{"compound": "amorphous InGaZnO₄ with a low mass density of 5.24 g cm⁻³", "system": "O atom (bonded to 2 In and 1 Zn at 1.92 to 2.14 Å), defect-free, quenched sample 7", "method": "r2SCAN", "remark": "such values missed their lab check; a learned potential made the glass", "quadrupole coupling C_Q of ¹⁷O [MHz]": 4.43, "field-gradient asymmetry η": 0.31}